Calculations on Pb substituting for Ag in AgAl4 (P-6m2) (25% Pb) with PBEsol yield an a-axis length of 2.928 Å, a unit-cell parameter c of 23.23 Å, an average bond length at the dopant site (12 nearest neighbors) of 3.335 Å and a relative change in volume per atom of 5.658 %.

Calculations on K substituting for Ba in Ba2TaSnO6 (P4/mmm) (25% K) with r²SCAN yield an a-axis length of 4.107 Å, a unit-cell parameter c of 8.264 Å, an average bond length at the dopant site (12 nearest neighbors) of 2.936 Å and a relative change in volume per atom of -4.206 %.

Calculations on ScIrAs (scandium iridium arsenide) (No. 189) with r²SCAN yield an a-axis length of 6.510 Å and a unit-cell parameter c of 4.023 Å.

Calculations on a carbon substitutional on nitrogen (C_N) in HfZrN (hafnium zirconium nitride) (No. 31) (1-in-8 replacement) with r²SCAN yield an a-axis length of 3.289 Å, a b lattice parameter of 5.388 Å, a unit-cell parameter c of 5.372 Å, an average bond length at the dopant site (6 nearest neighbors) of 2.277 Å and a relative change in volume per atom of 0.854 %.